Computed values

1. non-crystalline SiO$_{2}$ carrying 4.1 OH per nm² of surface, surface O atom (bonded to Si, and to W of the adsorbate; accepting an H bond from O; 0.6 Å below the adsorbate-free surface's top heavy atom) beside the adsorbed product of the step O-H* + O-W(NtBu)2(NMe2)* → (O)2W(NtBu)2* + HNMe2 (earlier: W(NtBu)2(NMe2)2 binds at O-H and loses NMe2 as HNMe2), coverage 0.69 × 10¹⁴ cm⁻²: r²SCAN+rVV10 (remark: one small patch, and a learned potential made the glass; the surface is metastable, as it has a lower form; the product may have lower forms) bond length d(O-Si) 1.63 Å, O(surface)-W(adsorbate) bond distance 1.96 Å, H···A contact length of the accepted hydrogen bond (D = O) 2.05 Å